Cs2AuIrCl6 (Fm-3m) by SevenNet-l3i5 (machine-learned potential) -> atomic volume 27.9 Å³/atom
MgLuNi2P2 (P-3m1) by HSE12s -> atomic volume 15.0 Å³/atom
monoclinic SrCr2O5 (P2_1/m, #11) by r2SCAN meta-GGA -> atomic volume 12.8 Å³/atom
monoclinic Pb4Sn3S6Se (Cm, #8), uniaxial strain ∥ [010]: -2% by SG4 -> atomic volume 24.8 Å³/atom